- trigonal BaMoO6W (P312): vdW-DF-C09 magnetization M 0.22 μB per atom